{"formula": "CaLaIrO6", "sg": "P-31c", "xc": "hybrid DFT (HSE06)", "sizes of the largest moments within atomic spheres (Ir) [μB]": 0.80, "sizes of the largest moments within atomic spheres (O) [μB]": 0.12}
{"formula": "Cr5Ti", "sg": "Cmmm, no. 65", "xc": "DFT (r2SCAN)", "unscreened plasma energy of free electrons [eV]": 3.53, "least unscreened plasma energy over polarisations [eV]": 2.93, "lowest plasmon [eV]": 9.65, "sunlight absorbed by an opaque piece [%]": 47, "daylight through a 10 nm film [%]": 20, "width of hyperbolic range [eV]": 0.00}
{"formula": "RuSrF6", "sg": "R-3m, no. 166", "xc": "DFT (r2SCAN)", "nearest neighbours (Ru–F) [Å]": 1.92, "nearest neighbours (Sr–F) [Å]": 2.66}
{"formula": "AuNiY3", "sg": "C2/m, no. 12", "xc": "DFT (r2SCAN)", "resistivity times mean free path along worst axis [×10⁻¹⁶ Ω m²]": 27.8, "spin polarisation of current [%]": -4}